Calculated properties

Q: What does r2SCAN+rVV10 give for K₂SrP₆ (space group P6/mmm)?
A: The V/N is 28 Å³ per atom.

Q: What does DFT-HSE06 give for KBrO₃ (space group R3m) (remark: without LO-TO splitting)?
A: The highest optical phonon frequency at Γ is 846 1/cm.

Task: estimate the DFT-r2SCAN result for K₂PtI₄ (space group P4/mmm).
Answer: magnetic moment per atom 0.0 μ_B/atom

Q: What does DFT-r2SCAN give for anti-Ruddlesden-Popper Na₄OI₂?
A: The magnetic moment per atom is 0.0 μ_B/atom.

Task: estimate the PBEsol, from the optical spectrum result for Y₃AsS₂ (space group Immm) (wavelength: 633, thickness: 200).
Answer: Drude plasma frequency 5.55 eV

Task: estimate the DFT-r2SCAN result for LuNi₂Si₃ (space group I4/mmm) (remark: the magnetic order is undecided).
Answer: magnetic moment per atom 0.0 μ_B/atom

Q: What does r2SCAN+U+rVV10 give for CdMn₂Br₆ (space group P3̄1m)?
A: The largest atomic magnetic moment is 4.57 Bohr magnetons, the magnetization is 0.00 T and the energy change from FM to the most stable non-FM ordering is -1 meV per magnetic atom.

Task: estimate the DFT-r2SCAN result for NaAuAs₂I₈ (space group C2).
Answer: enthalpy of formation -0.4 eV per atom